Q: What does GGA-PBEsol give for a (100)-oriented surface of monoclinic ordered GeS$_{0.5}$Te$_{0.5}$ (space group No. 11) (t$_{film}$ = 11.5 Å) (remark: doubtful: the cells may differ in a second way, such as a distortion that only some of them made, so their differences needn't come from the stated change)?
A: The E$_{surf}$ is 0.16 J/m2.

Q: What does r2SCAN meta-GGA give for a (11-20)-oriented surface of rhombohedral MgLaPt$_{4}$Al$_{2}$ intermetallic (space group No. 166) (t$_{film}$ = 6.4 Å)?
A: The density of states N(E) averaged over approximately E$_{F}$ ± 0.2 eV is 0.500 states/eV per atom.

Task: estimate the r2SCAN meta-GGA result for monoclinic strontium cobalt rhodium phosphide SrCo$_{3}$Rh$_{2}$P$_{2}$ (space group No. 8).
Answer: bulk modulus B 148 GPa

Q: What does GGA-PBEsol give for Hg substituting for Al (site 1 of 4) in CuAl3 (space group R-3m) (1 in 24)?
A: The substitution energy E$_{sub}$ is 0.45 eV.

Q: What does PET-OMat-S (machine-learned potential) give for orthorhombic cadmium lead tin sulfide Cd$_{4}$PbSn$_{3}$S$_{8}$ (space group No. 25)?
A: The E$_{form}$ is -0.47 eV per atom.

Task: estimate the r2SCAN+D3(BJ) result for monoclinic S8 Se2 Sn4 Ti1 (space group No. 12).
Answer: cell parameter a 22.63 Å, b 3.639 Å, unit-cell parameter c 8.671 Å, ρ 4.503 g/cm^3, average nearest-neighbor distance 2.543 Å and angle β between the conventional lattice vectors a and c 104.5 degrees

Q: What does HISS+SOC give for a (110)-oriented film of Br1 Mg1 Sb1 Se2 (ca. 11 Å thick, in the ordered crystal's own setting, outermost Br sites occupied by Cl)?
A: The E$_{vac}$ − E$_{CBM}$ is 3.96 eV.

Q: What does r2SCAN+rVV10 give for a neutral F vacancy (site 2 of 3) in CrGe2F6 (space group P-1) (36-atom cell, from the pure elements)?
A: The formation energy E$_{f}$ is 4.87 eV.

Task: estimate the r2SCAN meta-GGA result for a Pb atom occupying a Pt lattice site (next to 6 Bi) in trigonal platinum bismuth telluride Pt$_{2}$Bi$_{3}$Te (space group No. 147) (substituted fraction x = 1/12).
Answer: cell parameter a 8.227 Å, unit-cell parameter c 5.590 Å, average distance from the dopant site to its 6 nearest neighbors 3.107 Å and volume change per atom 0.959 %

Task: estimate the r2SCAN meta-GGA result for tetragonal Cr$_{4}$Al intermetallic (space group No. 87).
Answer: density of states N(E) averaged over approximately E$_{F}$ ± 0.2 eV 0.594 states/eV per atom

Task: estimate the HSE06 hybrid DFT result for a neutral Sn interstitial in BaVSnF6 (space group P1) (27-atom cell).
Answer: theoretical occupied-unoccupied gap 1.314 eV, net spin magnetization integrated over the cell 9 μB and maximum atom-resolved spin moment 2.587 μB

Task: estimate the rev-vdW-DF2 result for the (010) surface of AgCuO2 (space group P21/c) (8.2 Å film) (remark: doubtful: it includes the strain energy of another functional's geometry).
Answer: E$_{surf}$ 1.32 J/m2